{"compound": "beta-cristobalite SiO2", "space_group": "#122", "system": "+2% uniaxial strain along [110]", "method": "r2SCAN meta-GGA", "energy relative to the unstrained cell [meV/atom]": 0.573, "uniaxial stress, positive in tension [GPa]": 1.021}
{"compound": "MgZrRu4", "space_group": "#216", "system": "+1% biaxial strain in the (001) plane", "method": "PET-OMAD-S (machine-learned potential)", "energy relative to the unstrained cell [meV/atom]": -0.983, "mean in-plane stress, positive in tension [GPa]": 1.113}